{"compound": "GaAlAs2", "space_group": "P3m1", "method": "PBE+D3+SOC", "calculated band gap E_g [eV]": 0.7}
{"compound": "CdMg3O4", "space_group": "Cm", "system": "+5.4% [010]/[001] shear strain", "method": "PBE0@PBE", "calculated band gap E_g [eV]": 3.9}